{"formula": "Cd3Zn3S2Te4", "sg": "Pm", "xc": "DFT-r2SCAN", "hole effective mass (harmonic mean over directions) [m_0]": 0.277}
{"formula": "HgB2SnO6", "sg": "R-3, rhombohedral", "xc": "DFT (LDA)", "hole effective mass (harmonic mean over directions) [m_0]": 1.721}